Within r2SCAN+rVV10, K2BeI4 in P21/m is found to have an energy of formation of -1.26 eV/atom.
Hg2CuBSe4 in I-4 was studied in r2SCAN, where its energy of formation equals -0.21 eV/atom.
Within r2SCAN, arsenopyrite-type FeAsSe is found to have an energy of formation of -0.20 eV/atom.
Rb5AgBi2 in P63/mmc was studied in r2SCAN+rVV10, where its energy of formation equals -0.42 eV/atom.
Within r2SCAN, cadmoindite (cadmium thioindate) is found to have an energy of formation of -0.81 eV/atom.
Within r2SCAN, Nb3P in I-4 is found to have an energy of formation of -0.70 eV/atom.
MgBe2P2 in P-3m1 was studied in r2SCAN, where its energy of formation equals -0.58 eV/atom.
Bi3NbO7 in C2221 was studied in r2SCAN, where its energy of formation equals -1.83 eV/atom.
Within r2SCAN+U, WPO4F in C2/c is found to have an energy of formation of -2.38 eV/atom.
Within r2SCAN, MnMg3N4 in Pmn2_1 is found to have an energy of formation of -0.68 eV/atom.
BiTeSe in C2/m was studied in r2SCAN+rVV10, where its energy of formation equals -0.28 eV/atom.
Bi2Mn2Ba2O in P6_3/mmc was studied in r2SCAN+rVV10, where its energy of formation equals -1.27 eV/atom.
Within r2SCAN, BiPr2O2 in I4/mmm is found to have an energy of formation of -2.78 eV/atom.
Within r2SCAN+rVV10, Sn3Bi2Te6 in R-3m is found to have an energy of formation of -0.28 eV/atom.
CdSbS2Br in C2/m was studied in r2SCAN+rVV10, where its energy of formation equals -0.65 eV/atom.
MgV5O10 in P1 was studied in r2SCAN+U, where its energy of formation equals -2.52 eV/atom.
Within r2SCAN+U, WNiLaNaO6 in P2_1/m is found to have an energy of formation of -2.52 eV/atom.
FeCoS2 in Aem2 was studied in r2SCAN+rVV10, where its energy of formation equals -0.46 eV/atom.
La6CrGe2S14 in P1 was studied in r2SCAN, where its energy of formation equals -1.88 eV/atom.
sulfohalite (Na6S2O8ClF) was studied in r2SCAN, where its energy of formation equals -2.10 eV/atom.
Within r2SCAN+rVV10, titanium iodate (Ti(IO3)4) in P-1 is found to have an energy of formation of -0.84 eV/atom.
manganese(II) carbonate (MnCO3) in P2/c was studied in r2SCAN+U, where its energy of formation equals -1.82 eV/atom. When MnCO3 (R-3c) is measured, the formation enthalpy is -894.1 kJ/mol (298 K).
Within r2SCAN, Sr2LaSbO6 in Pn-3 is found to have an energy of formation of -2.82 eV/atom.
Within r2SCAN, AgGeTaO5 in C2/c is found to have an energy of formation of -2.07 eV/atom.